crystal	space group	case	functional	remark	result
Fe1 Zn1	No. 123	-	vdW-DF-cx+SOC	-	computed energy band gap 0.0 eV
Ag3 S4 Tl1 Zr1	No. 215	-	DFT-r2SCAN	-	harmonic average of the effective mass of holes over crystal directions 0.814 mₑ; VRH shear modulus G 4.67 GPa; Young's modulus (Voigt–Reuss–Hill average) 13.43 GPa; stiffness matrix element C11 59.18 GPa; stiffness matrix element C12 25.14 GPa
Pb2ZrSnO6	Pmm2	+2% biaxial strain in the (001) plane	evGW@r2SCAN	-	computed Eg^dir 3.971 eV
As1 Au5 V1	No. 123	keeping the VPd5As lattice	HSE12	doubtful: the cell isn't fully relaxed	computed energy band gap 0.0 eV
YGaCO	R-3m	-	DFT-PBEsol	-	CBM effective mass 0.53 mₑ
Al1 Co1 Ga1	No. 131	under uniaxial strain of +3% in the [001] direction	M06-SX	-	computed energy band gap 0.0 eV
Hf1 Se6 Sr2 Ti1	No. 99	under 1.5 GPa	DFT-r2SCAN	-	ΔV/V -2.939 %
Cr5 V3	No. 123	biaxial ε∥ = +1%, (110) plane	DFT-PBEsol	-	V/N 12 Å³ per atom